Simulation summary

Calculations on lithium replacing gallium (Li_Ga) in GaN (charge -1, spin 1/2, about C3v symmetry, nucleus: Ga with 4 N at 1.95 to 1.96 Å, 2.97 Å from the atom with the most spin) with PBEsol on HSE06 geometries (remark: the isotropic part lacks core polarization) yield a Fermi contact term for ⁶⁹Ga of -8.46 MHz and a b(⁶⁹Ga) (axial hf term, A∥ = a + 2b) of 0.35 MHz.
Calculations on a pair made of tungsten replacing indium and a gallium monovacancy (W_In–V_Ga) in InGaZnO4 (P2/m, no. 10) (Ga and Zn ordered in rows, charge +1, spin 1/2, on the In site with 6 O at a mean 2.19 Å, about C1 symmetry, nucleus: Ga with 5 O at 1.81 to 2.15 Å, 2.15 Å from the atom with the most spin) with PBEsol on HSE06 geometries (remark: not fully relaxed; the isotropic part lacks core polarization) yield a Fermi contact term for ⁶⁹Ga of -44.5 MHz and a b(⁶⁹Ga) (axial hf term, A∥ = a + 2b) of 0.42 MHz.
Calculations on C on O's site next to a vacancy of O in beta-Ga2O3 (C2/m) (charge +1, spin 1/2, on the O site with 3 Ga at a mean 1.91 Å and the O site with 4 Ga at a mean 2.01 Å, about Cs symmetry, nucleus: Ga with 4 O at 1.88 to 2.17 Å and 1 C at 1.91 Å, 1.91 Å from the atom with the most spin, mean of 2 alike) with PBEsol on HSE06 geometries (remark: this charge is never the stable one; the isotropic part lacks core polarization) yield a Fermi contact term for ⁶⁹Ga of -189 MHz and a b(⁶⁹Ga) (axial hf term, A∥ = a + 2b) of 3.68 MHz.